Calculated properties

At the harmonic transition-state theory on rev-vdW-DF2 level, the reaction Si3H8* → SiH3SiHSiH3* + H* on Si-terminated tetragonal MoSi2(112) precovered with 2.4 (CH3)3CN per nm² (1.65 nm² cell) (remark: this method missed its lab check on clean surfaces' barriers; the layer rearranges into a higher form than its reference, and a lower one may exist; the barrier may be too low, as DFT didn't follow the whole path) shows a log10 of the reverse rate constant in s⁻¹ at 300 °C, per site at unit coverages of -1.1.
According to harmonic transition-state theory on r2SCAN+rVV10//rev-vdW-DF2, Rh(acac)(CO)2* dissociation on Rh(111) (forming Rh(CO)2* + acac*) (acac: acetylacetonate) (remark: the same calculation in rev-vdW-DF2 missed its lab check on barriers; a ligand is bound by another atom than usual; the barrier may be too low, as DFT didn't follow the whole path; DFT didn't follow the whole path; the slab's lower magnetic state isn't used) has a log10 of the reverse rate constant in s⁻¹ at 300 °C, per site at unit coverages of 6.7.
At the harmonic transition-state theory on optB88-vdW//rev-vdW-DF2 level, H2O2* dissociation to 2 OH* on Mo(110) pre-covered with 8.9 Cl atoms/nm² (1.12 nm² cell) (remark: the same calculation in rev-vdW-DF2 missed its lab check on clean surfaces' barriers; the layer rearranges into a higher form than its reference, and a lower one may exist; the barrier may be too high, as the path starts above the reactants' lowest state; the saddle is mainly another motion than the bond's breaking) shows a log10 of the reverse rate constant in s⁻¹ at 300 °C, per site at unit coverages of -34.1.
According to harmonic transition-state theory on RPBE//rev-vdW-DF2, N2H4* decomposition to 2 NH2* on the acetylacetonate-covered Ir(211) surface (1.6 ligands/nm²) (1.82 nm² cell, acac: acetylacetonate) (remark: the layer has a lower arrangement that the search missed; the layer rearranges into a higher form than its reference, and a lower one may exist; the search may have missed a lower arrangement of the layer) has a log10 of the reverse rate constant in s⁻¹ at 300 °C, per site at unit coverages of -5.8.
According to harmonic transition-state theory on r2SCAN+rVV10//rev-vdW-DF2, HCOOH* dissociation into HCO* and OH* on Ru(0001) with 2.0 preadsorbed CH2CHCHCH2 per nm² (1.02 nm² cell) (remark: the same calculation in rev-vdW-DF2 missed its lab check on clean surfaces' barriers; an adsorbed state may be short-lived) has a log10 of the reverse rate constant in s⁻¹ at 300 °C, per site at unit coverages of 3.9.